With r2SCAN+rVV10, we obtain for the orthorhombic AcO4V(210) surface (Pnma) an ionization potential (IP) of 7.36 eV.
With G0W0 from r2SCAN, we obtain for Ra2CeO4 (I4/mmm) (start: r²SCAN) a min. E_g^dir (G0W0, r2SCAN start) of 4.53 eV and a smallest vertical gap minus band gap by single-shot GW on r2SCAN orbitals of 0.00 eV.
With r2SCAN+rVV10, we obtain for orthorhombic AsS4Sc5 (Immm) a computed band-gap energy of 0.00 eV.
With r2SCAN+rVV10, we obtain for the hexagonal Mg3SiTe(10-11) surface (P63mc) a surface energy of 0.68 J/m2.
Calculations on a neutral Se vacancy in KPdSe (P21/c) with r²SCAN yield a ΔM_tot per vacancy of 0.01 μ_B.
With r2SCAN+rVV10, we obtain for orthorhombic Ag2BaGeS4 (I222) a ρ_calc of 4.93 g/cm3 and an atomization energy per atom of 4.05 eV atom⁻¹. Experiment gives Ag2BaGeS4 (tetragonal, I-42m) a density of 4.93 g/cm³ (calculated from X-ray cell).
With r2SCAN (on a learned potential's structures, which DFT didn't relax again where its forces were small, with any size correction from that potential's own relaxations), we obtain for trigonal La2O9Ti3 (P-3c1) (ion: Cu, by: interstitial, directions: 1) a diffusion barrier of interstitial copper along the most favourable path of 3.98 eV.
Calculations on orthorhombic HfO4Si (Cmcm) with HSE yield a computed band-gap energy of 4.93 eV. In experiments on HfO4Si (amorphous), the band gap is 6.0 eV.
Calculations on hexagonal Hf3S4 (P63/m) with r²SCAN yield a mean atomic volume of 21.7 Å3/atom.
With r²SCAN, we obtain for the (0001) surface of Th2CuGa2Si3 (P3m1) (remark: on the second side of (0001), nearest to Ga and Si) an energy barrier for dissociating gaseous H2 on the surface (r²SCAN) of 1.2 eV and a H2 dissociation TS energy (r2SCAN) of 1.20 eV.
With r2SCAN+U, we obtain for monoclinic MgNiO2 (C2/m) a computed band-gap energy of 3.85 eV.
With r2SCAN+rVV10, we obtain for monoclinic Al4Li2MgTe8 (C2) a total magnetic moment per atom of 0.00 μB/atom.
Calculations on Zr13Nb3N16 (P-6m2) with r²SCAN yield a shear elastic modulus of 162 GPa and a Young modulus of 405 GPa.
Calculations on Cs16Ag7Bi8GaBr48 (R-3) with HSEsol yield a mean atomic volume of 35.4 Å3/atom.
With r2SCAN+D4, we obtain for monoclinic NbTe4Zr (P2/m) a mean atomic volume of 29.1 Å3/atom.
Calculations on interstitial H in NiP2 (Pnnm) with r²SCAN yield a binding energy (BE) of one additional H atom of -1.08 eV and a relaxation volume of one H interstitial of 5.9 Å3.
Calculations on MgB16N16 (P-6m2) with r²SCAN yield a total magnetic moment per atom of 0.00 μB/atom.
Calculations on Sc2Pd6Be (Fm-3m) with r²SCAN yield a mean atomic volume of 15.1 Å3/atom.
With r²SCAN, we obtain for the cubic AuCu4Th(210) surface (F-43m) a surface energy of 1.71 J/m2.
Calculations on orthorhombic Ge3MnMoNbZr3 (Immm) with r²SCAN yield a ΔE_f of -0.68 eV atom⁻¹.
With r²SCAN, we obtain for Mn7Ge2Si (I4/mmm) a max. atomic moment of 3.79 μ_B, a volume magnetization μ_0M of 0.00 T, an absolute spin polarisation at the Fermi level of 0.00 % and a FM stabilisation energy against the most favourable competing order of -82 meV per magnetic atom.
Calculations on tetragonal Cd2Re2TaTi4W (P4mm) with r2SCAN+rVV10 yield a mean atomic volume of 16.7 Å3/atom.
With GGA-PBEsol, we obtain for hexagonal InN35Si14Ta8W6 (P-6) a ΔE_f of -1.11 eV atom⁻¹.
With r²SCAN, we obtain for Ni4Zn3Ge (C2/m) a total magnetic moment per atom of 0.00 μB/atom.
Calculations on monoclinic La2O7Si2 (P21/c) with r²SCAN yield a ΔE_f of -3.43 eV atom⁻¹.
With r²SCAN, we obtain for tetragonal AlBeMnMo2Nb2Si (P4/mbm) a ρ_calc of 7.15 g/cm3, an E_compound − E_competing phases of 143 meV/atom, an atomization energy per atom of 5.22 eV atom⁻¹ and a density of states at the Fermi energy of 0.32 per eV per atom.
With r²SCAN, we obtain for interstitial O in Ti5SiSb3 (Cmcm) a binding energy (BE) of one additional O atom of 2.95 eV, a relaxation volume of one O interstitial of 11.0 Å3 and a change in total magnetization of the cell upon insertion of one O atom of 0.00 μ_B.
With r²SCAN, we obtain for the orthorhombic Ga2LaNi(110) surface (Cmcm) (no spin) a workfunction of 3.05 eV.
Calculations on cubic MoSi (P213) with r²SCAN yield a total magnetic moment per atom of 0.00 μB/atom.
With r²SCAN, we obtain for hexagonal Bi2Hf3OsTi3 (P-62m) a ρ_calc of 11.63 g/cm3, an E_compound − E_competing phases of 46 meV/atom, an atomization energy per atom of 5.38 eV atom⁻¹ and a density of states at the Fermi energy of 0.58 per eV per atom.
Calculations on monoclinic Hf2NO5Ta (P21/c) with HSE yield an electronic contribution to the dielectric constant of 5.05, a min. optical phonon freq. (Γ point) of 96 1/cm and a maximum zone-center phonon frequency with LO-TO splitting of 825 1/cm.
Calculations on monoclinic BeFeRb2Te4Zn (C2/c) with r2SCAN+rVV10 yield a ρ_calc of 4.92 g/cm3, an E_compound − E_competing phases of 23 meV/atom and an atomization energy per atom of 3.15 eV atom⁻¹.